Computed values

compound  system  theory  remark  result
Rh substituting for Pd in amorphous Pd80Si20  arithmetic mean over sites  PBEsol on r2SCAN geometries  not checked against measurements; a learned potential made the glass; some hops don't start from their lowest state; some hops differ from the host atom's; only 2 sites gave a value; sites were chosen for an easy hop of the host's atom  attractive interaction energy with a neighbouring Pd vacancy (negative if repulsive) -0.11 eV
Tl substituting for Pd in amorphous Pd78Cu6Si16  arithmetic mean over sites  RPBE on r2SCAN geometries  not checked against measurements; a learned potential made the glass; sites were chosen for an easy hop of the host's atom  attractive interaction energy with a neighbouring Pd vacancy (negative if repulsive) 0.26 eV
Au on Pd's site in amorphous Pd78Cu6Si16  mean over sites  RPBE on r2SCAN geometries  not checked against measurements; a learned potential made the glass; sites were chosen for an easy hop of the host's atom  attractive interaction energy with a neighbouring Pd vacancy (negative if repulsive) 0.09 eV
W substituting for Pd in amorphous Pd80Si20  arithmetic mean over sites  PBEsol on r2SCAN geometries  not checked against measurements; a learned potential made the glass; only 2 sites gave a value; sites were chosen for an easy hop of the host's atom  attractive interaction energy with a neighbouring Pd vacancy (negative if repulsive) -0.27 eV
Al substituting for Pd in amorphous Pd80Si20  arithmetic mean over sites  PBEsol on r2SCAN geometries  not checked against measurements; a learned potential made the glass; some hops differ from the host atom's; sites were chosen for an easy hop of the host's atom  attractive interaction energy with a neighbouring Pd vacancy (negative if repulsive) -0.06 eV
Bi on Pd's site in amorphous Pd78Cu6Si16  mean over sites  PBEsol on r2SCAN geometries  not checked against measurements; a learned potential made the glass; only 2 sites gave a value; sites were chosen for an easy hop of the host's atom  attractive interaction energy with a neighbouring Pd vacancy (negative if repulsive) 0.28 eV; energy barrier for hopping into an adjacent Pd vacancy 0.63 eV
Hg substituting for Pd in amorphous Pd78Cu6Si16  arithmetic mean over sites  r²SCAN  not checked against measurements; a learned potential made the glass; sites were chosen for an easy hop of the host's atom  attractive interaction energy with a neighbouring Pd vacancy (negative if repulsive) 0.20 eV